Q: What does r²SCAN give for diffusion of the interstitial O along the coincidence interface of RuAl(110) with Ti(0001) (coincidence lattice with 10:18 surface cells, θ = 5.3°, ε(Ti) = -2.2%, -4.2%) (remark: this method missed its lab check; an idealized interface; the defect probably lies lower away from the interface)?
A: The segregation energy relative to the same defect in bulk RuAl (negative = favourable) is -2.90 eV.